Simulation summary

In2GaAlSb3As in Pmm2 by HSE03 (remark: doubtful: it includes the strain energy of another functional's geometry) → enthalpy of mixing ΔH_mix from the Pmm2 end members In2GaAlSb4 and In2GaAlAs4 24.10 meV/atom
In2GaAlSb2As2 in Pmm2 by HSE03 (remark: doubtful: it includes the strain energy of another functional's geometry) → enthalpy of mixing ΔH_mix from the Pmm2 end members In2GaAlSb4 and In2GaAlAs4 28.84 meV/atom